Compound, Symmetry, Functional, Remark, Result
Ba2CmRuO6, "Fm-3m, no. 225", r2SCAN, -, calculated least direct gap 0.53 eV
Ca2Ta2O7 (calcium pyrotantalate), "Cmcm, no. 63", HSE06, -, calculated least direct gap 4.43 eV; calculated band gap with spin-orbit coupling 4.41 eV; calculated least direct gap with spin-orbit coupling 4.41 eV
Ba2CN2Br2, "C2/m, no. 12", HSE06, -, calculated least direct gap 5.23 eV; calculated band gap with spin-orbit coupling 5.04 eV
ordered Mg0.25Zn0.75Se, "I-42m, no. 121", HSE06, -, calculated least direct gap 2.68 eV; calculated band gap with spin-orbit coupling 2.54 eV; calculated least direct gap with spin-orbit coupling 2.54 eV
LaTl2P2S7, "C2/m, no. 12", HSE06, -, calculated least direct gap 3.08 eV; calculated band gap with spin-orbit coupling 2.98 eV; calculated least direct gap with spin-orbit coupling 3.00 eV
Ag3Dy2CsTe5, "Cmcm, no. 63", r²SCAN+rVV10, 4f levels left out, calculated least direct gap 1.37 eV; calculated band gap with spin-orbit coupling 1.08 eV; calculated least direct gap with spin-orbit coupling 1.18 eV
ScTlGeCl6, "P312, no. 149", HSE06, -, calculated least direct gap 4.21 eV; calculated band gap with spin-orbit coupling 3.97 eV; calculated least direct gap with spin-orbit coupling 4.17 eV
Al4As2O9, "Pbam, no. 55", HSE06, -, calculated least direct gap 5.30 eV; calculated band gap with spin-orbit coupling 5.23 eV
ScAsO4 (scandium arsenate), "Cmcm, no. 63", HSE06, -, calculated least direct gap 5.19 eV; calculated band gap with spin-orbit coupling 5.01 eV
CoPuSb, "F-43m, no. 216", HSE06, -, calculated least direct gap 0.85 eV
NpScLiS4, "Imma, no. 74", r2SCAN, -, calculated least direct gap 1.25 eV; calculated band gap with spin-orbit coupling 1.07 eV
CaYb2O4, Pnma, HSE06, -, calculated least direct gap 4.67 eV
Ta2TiMg2O8, "C2/c, no. 15", HSE06, -, calculated least direct gap 1.49 eV; calculated band gap with spin-orbit coupling 1.40 eV
Ba4SnP4, P42/nmc, HSE06, -, calculated least direct gap 1.06 eV; calculated band gap with spin-orbit coupling 1.05 eV; calculated least direct gap with spin-orbit coupling 1.05 eV
RaPdTeO6, P312, HSE06, -, calculated least direct gap 3.28 eV; calculated band gap with spin-orbit coupling 3.21 eV; calculated least direct gap with spin-orbit coupling 3.21 eV
MnK3N3, "C2/m, no. 12", HSE06, -, calculated least direct gap 2.38 eV; calculated band gap with spin-orbit coupling 2.36 eV
RuRbCs2O4, "C2, no. 5", HSE06, -, calculated least direct gap 2.24 eV
LaTiO2N, P21, HSE06, -, calculated least direct gap 2.50 eV; calculated band gap with spin-orbit coupling 2.50 eV
ZnCa2O3, "Cmc21, no. 36", HSE06, -, calculated least direct gap 4.19 eV; calculated band gap with spin-orbit coupling 4.07 eV
Cd6PbO8, "Fm-3m, no. 225", HSE06, -, calculated least direct gap 1.28 eV; calculated band gap with spin-orbit coupling 1.27 eV; calculated least direct gap with spin-orbit coupling 1.27 eV
FePbTl2Br6, "P-1, no. 2", r²SCAN+U+rVV10, -, calculated least direct gap 2.88 eV; calculated band gap with spin-orbit coupling 2.58 eV
BaCuSb, I41md, r²SCAN+rVV10, -, calculated least direct gap 0.40 eV; calculated band gap with spin-orbit coupling 0.33 eV
InCe2Br8, "C2/m, no. 12", HSE06, -, calculated least direct gap 0.89 eV
Mg3(AsO4)2·8H2O, "C2/m, no. 12", HSE06, -, calculated least direct gap 6.35 eV; calculated band gap with spin-orbit coupling 6.35 eV